K2RbSc3Se6 (Cm) | DFT (r2SCAN) | mean distance from the Se site to its 3 nearest neighbours 2.743 Å
ZrSnSe₄ (P2/m) | r2SCAN+D3(BJ) | mean distance from the Se site to its 3 nearest neighbours 2.711 Å